r²SCAN ΔSCF on r²SCAN+rVV10 geometries run on clean Co(0001) surface, surface Co atom (bonded to H and 9 Co; level with the adsorbate-free surface's top heavy atom; one of 2 alike) beside reacted SiH3Cl (split into ClH2Si (on Co) and H (on Co)), coverage 1.19 per nm² (remark: its lab check passed, but had no case like this; its calibration, in a metal, may not carry over; other products may be lower; about the mean of a spin-split line) finished: core-level Co 2p3/2 binding energy (from the Fermi level, calibrated to one measured line) = 778.39 eV